First-principles data

r2SCAN meta-GGA gives Nb2TiZrO6N2 [P-1] a computed band gap of 2.35 eV. DD-r2SCANH gives TbTlF4 [P3m1] (remark: 4f levels left out) a computed band gap of 6.68 eV. HSE06 hybrid DFT gives Ca3IrO6 [R-3] a computed band gap of 2.25 eV. G0W0 with spin-orbit coupling gives NbHfONS2 [R3m] a computed band gap of 1.62 eV. As measured, SiO2 (P3221) has a band gap of 9.0 eV (quartz, approximate). r2SCAN meta-GGA gives quartz (silicon dioxide) [P3_221] a computed band gap of 6.59 eV. HSE06 hybrid DFT gives PbPtS [P213] a computed band gap of 0.40 eV. r2SCAN meta-GGA predicts that Zn2Mg4TlLiO8 [I4/mmm] has a computed band gap of 2.12 eV. HSE06 hybrid DFT gives Si2OS3 [P-4n2] a computed band gap of 3.88 eV.